Calculated properties

cubic Cd3 Ge1 O1 (Pm-3m) / MACE-MPA-0 (machine-learned potential) (remark: without LO-TO splitting) / highest phonon wavenumber at q = 0 (without LO–TO splitting): 301 cm⁻¹
monoclinic Cl2 Hg1 O2 Pb2 (C2/m), (010)-plane biaxial strain: -1.2% / rev-vdW-DF2 / volume: 21.7 Å³/atom
tetragonal Cd1 P2 Rb2 Sr1 (P-4m2) / HSE / volume: 31.7 Å³/atom
rhombohedral C3 Y4 (R-3m), under 4 GPa / SevenNet-0 (machine-learned potential) / volume: 18.7 Å³/atom
rhombohedral Ga2 S1 Se1 (R3m), R3m chemical order, 33% hetero-pairs / CAM-B3LYP / theoretical Eg: 4.71 eV
tetragonal Al1 Co2 Rh1 (P4/mmm) / rev-vdW-DF2 (remark: doubtful: it includes the strain energy of another functional's geometry) / formation energy per atom: -0.27 eV atom⁻¹
tetragonal Co4 Ga3 Ge1 (P4/mmm) / OFR2 (remark: doubtful: it includes the strain energy of another functional's geometry) / formation energy per atom: -0.21 eV atom⁻¹
tetragonal Mn2 Pd1 Ti3 (P4/mmm) / MACE-MPA-0 (machine-learned potential) (remark: without LO-TO splitting) / highest phonon wavenumber at q = 0 (without LO–TO splitting): 280 cm⁻¹
monoclinic Fe2 Ni7 Pt2 (C2/m) / GGA-PBEsol / volume: 11.5 Å³/atom
rhombohedral F6 Ga1 Tl1 (R-3), biaxially strained by +3% in the (0001) plane, cell otherwise fixed / HSE / theoretical minimum direct band gap: 4.787 eV / energy relative to the unstrained structure: 1.200 meV/atom / mean biaxial stress (tension positive): 0.985 GPa
rhombohedral Bi2 K1 O6 Sc1 (R3) / WC / volume: 15.2 Å³/atom
trigonal Ag4 In3 Sn3 (P3m1) / LDA / electronic density of states near the Fermi level (within about 0.2 eV): 0.352 states/eV per atom
orthorhombic indium tungstate (Pbcn), (001)-plane biaxial strain: +1.5% / r2SCAN+D3(BJ)+SOC / theoretical minimum direct band gap: 5.050 eV
InPbGaF6 (P312) / SOGGA11-X / theoretical Eg: 5.56 eV
tetragonal As4 La5 Sb1 (I4/mmm) / SCAN / electronic density of states near the Fermi level (within about 0.2 eV): 0.055 states/eV per atom
trigonal Cd1 S5 Se1 Zn5 (P3m1) / PET-OMAD-S (machine-learned potential) / compression modulus: 70 GPa
monoclinic Gd1 I3 O9 (P21/c) / LDA+U / largest single-site spin moment (m_max): 6.862 μ_B
tetragonal Al3 Co3 Ti2 (P4mm) / GAM / electronic density of states near the Fermi level (within about 0.2 eV): 0.637 states/eV per atom
rhombohedral C1 Hf3 N2 Zr1 (R3m) / r²SCAN (remark: doubtful: it includes the strain energy of another functional's geometry) / formation energy per atom: -1.46 eV atom⁻¹
trigonal Ba1 F6 Na1 V1 (P312), (0001)-plane biaxial strain: -1% / HSE / largest single-site spin moment (m_max): 1.869 μ_B / energy relative to the unstrained structure: 0.888 meV/atom / mean biaxial stress (tension positive): -0.672 GPa
monoclinic Ba1 Ca1 Cu8 Sb4 (C2/m) / r²SCAN / volume: 20.2 Å³/atom
orthorhombic La3 Rh4 Sn4 (Immm) / PET-OMAD-S (machine-learned potential) (remark: doubtful: it relaxed to a cell whose proportions differ from the given one's by over 8%) / formation energy per atom: -0.76 eV atom⁻¹
trigonal B2 Ca1 F2 O3 (P31m) / EV93 / theoretical Eg: 7.12 eV
tetragonal Au3 Mg4 Ru1 (P4/mmm) / LDA (remark: doubtful: it includes the strain energy of another functional's geometry) / formation energy per atom: -0.42 eV atom⁻¹